Computed values

1. Ru$_{2}$Ac$_{3}$LiO$_{9}$ in P-3m1: r2SCAN formation energy from the elements -2.60 eV/atom